Calculated properties

the gas-phase dissociative ionization e⁻ + SbCl3(py) → SbCl2(py)⁺ + Cl + 2 e⁻, py: pyridine by CCSD(T)//ωB97X-D3(BJ) (remark: not checked against measurements) -> thermochemical onset at 0 K 9.38 eV
the gas-phase dissociative electron attachment e⁻ + BH(iPr)2 → B(iPr)2 + H⁻ by CCSD(T)//ωB97X-D3(BJ) (remark: not checked against measurements) -> thermochemical onset at 0 K 3.70 eV
gas-phase dissociative ionization e⁻ + SiMe3(CF3) → SiMe3⁺ + CF3 + 2 e⁻ by CCSD(T)//ωB97X-D3(BJ) (remark: not checked against measurements) -> thermochemical onset at 0 K 10.31 eV
gas-phase ion-pair formation e⁻ + SbH2(NEt2) → SbH(NEt2)⁺ + H⁻ + e⁻ by PBE0-D3(BJ)//ωB97X-D3(BJ) (remark: not checked against measurements) -> thermochemical onset at 0 K 8.51 eV